With HSE06, we obtain for TiPt4Al (Cmmm) (on the lattice of TiCu4Al) (remark: without LO-TO splitting) a top optical phonon of 374 cm-1. With HSEsol, we obtain for Ca1 Ir1 Rh3 Y1 (R3m) (+2.4% shear strain between [0001] and [1-100]) a density of states within about 0.2 eV of the Fermi level of 0.571 states/eV per atom, an energy relative to the unstrained cell of 1.870 meV/atom and a shear stress of 1.444 GPa. Calculations on ferroelectric orthorhombic HfO2 (-3% uniaxial strain along [001]) with r2SCAN yield a lowest optical phonon at the zone centre (negative if imaginary) of 130.4 cm⁻¹, a mean lattice thermal conductivity at 300 K of 13.13 W/(m K) and a mean lattice thermal conductivity at 300 K with a single isotope of each element of 13.18 W/(m K). Experiment gives unstrained HfO2 (phase not stated) a thermal conductivity of 1.73 W/(m K) (ceramic, density 9.0 g/cm3). With PET-OMAD-S (machine-learned potential), we obtain for F1 Rb3 Te1 (Pm-3m) (remark: without LO-TO splitting) a top optical phonon of 173 cm-1.